First-principles data

Crystal, Symmetry, System, Functional, Remark, Result
W3MoSe8, P-6m2, "neutral Se-on-W antisite (site 2 of 2), 36-atom cell, from the pure elements", LDA, doubtful: it includes the strain energy of another functional's geometry, defect formation energy 4.42 eV
MoSeTe, P63mc, "neutral molybdenum self-interstitial, supercell size: 24 atoms, reference: pure elements", LDA, doubtful: it includes the strain energy of another functional's geometry, defect formation energy 2.66 eV
YMnAl, -, "(100) thin film, ~10 Å thick, indexed on the ordered crystal's axes, outermost Al replaced by Ga", r²SCAN, -, calculated band gap 0.00 eV
In4GaSb5, Imm2, "(100) surface plane, 9.1-Å-thick slab", PBEsol, -, surface energy 0.45 J/m²
Nb2VSn, Ama2, "(010) surface plane, 11.0-Å-thick slab", PBE, -, density of states within about 0.2 eV of the Fermi level 1.154 states/eV per atom
Al4B4N7As, Pm, -, LDA, -, density of states within about 0.4 eV of the Fermi level 0.056 states/eV per atom
LiCu3I4, P-43m, -, PBEsol, -, lattice constant a 6.026 Å
PbCdSSe, R3m, "(11-20) surface, 8.5 Å film", PBE0@PBE, -, calculated band gap 3.18 eV